First-principles data

compound; symmetry; theory; shear modulus [GPa]; modulus of elasticity in tension [GPa]; transverse contraction ratio; mass per unit volume [g/cm³]; bulk modulus [GPa]; A^U
RuFeTi6; I4/mmm; r²SCAN; 67.0; 173; 0.29; 5.97; 138; 0.30